{"formula": "amorphous In-Ga-Zn oxide (In:Ga:Zn = 3:2:1)", "case": "O atom (bonded to 2 In and 1 Ga; 1.89 Å from the defect) at interstitial H (charge +1; as a hydroxyl; nearest metals Ga at 2.4 Å, In at 2.6 Å, Zn at 2.6 Å, Ga at 2.8 Å and In at 3.1 Å)", "xc": "DFT-r2SCAN", "remark": "not checked against measurements; a learned potential made the glass; without the cell's charged background, about 0.2 eV higher per unit of positive charge; with the core hole its sign may differ", "initial-state O 1s binding-energy shift (relative to its element's mean in the defect-free film) [eV]": -0.07, "initial-state O 1s binding-energy shift (relative to the same atom without the defect) [eV]": 0.28}
{"formula": "amorphous indium gallium zinc oxide with an atomic ratio of In:Ga:Zn = 2:2:1", "case": "O atom (neighbours Zn at 2.05 Å (which has 4 O), In at 2.14 Å (6 O), In at 2.15 Å (5 O), In at 2.18 Å (6 O)), melt-quench model no. 8, without defects", "xc": "DFT-r2SCAN", "remark": "not checked against measurements; a learned potential made the glass", "initial-state O 1s binding-energy shift (relative to its element's mean in the defect-free film) [eV]": 0.01}
{"formula": "amorphous indium gallium zinc oxide with an atomic ratio of In:Ga:Zn = 10:1:1", "case": "O atom (bonded to 4 In; 2.73 Å from the defect) at an O vacancy holding one H (charge +1; as H on metal; the missing O was bonded to 3 In; nearest metals In at 1.9 Å, In at 2.2 Å, In at 2.8 Å, In at 3.3 Å and In at 3.6 Å)", "xc": "DFT-r2SCAN", "remark": "not checked against measurements; a learned potential made the glass; without the cell's charged background, about 0.2 eV higher per unit of positive charge; with the core hole its sign may differ", "initial-state O 1s binding-energy shift (relative to its element's mean in the defect-free film) [eV]": 0.40, "initial-state O 1s binding-energy shift (relative to the same atom without the defect) [eV]": 0.27}
{"formula": "a-InGaZnO4 (cooling rate 270 K/ps)", "case": "O atom (bonded to 1 In, 1 Ga and 1 Zn; 3.43 Å from the defect) at an O vacancy holding one H (charge +1; as H on metal; the missing O was bonded to 1 In, 1 Ga and 2 Zn; nearest metals Ga at 1.9 Å, Zn at 2.0 Å, In at 2.1 Å, Zn at 2.6 Å and Ga at 3.5 Å)", "xc": "DFT-r2SCAN", "remark": "not checked against measurements; a learned potential made the glass; without the cell's charged background, about 0.2 eV higher per unit of positive charge; with the core hole its sign may differ", "initial-state O 1s binding-energy shift (relative to its element's mean in the defect-free film) [eV]": -0.28, "initial-state O 1s binding-energy shift (relative to the same atom without the defect) [eV]": -0.03}